Computed values

Q: What does DD-RSH-CAM give for Na substituting for C in zinc-blende SiC (remark: this charge state isn't settled)?
A: The r_min(Na–Si), charge state q = +3 is 2.35 Å, the displacement of Na from the lattice site in charge state +3 is 0.96 Å, the r_min(Na–Si), charge state q = +2 is 2.31 Å, the displacement of Na from the lattice site in charge state +2 is 0.93 Å, the r_min(Na–Si), charge state q = +1 is 2.34 Å and the displacement of Na from the lattice site in charge state +1 is 0.95 Å.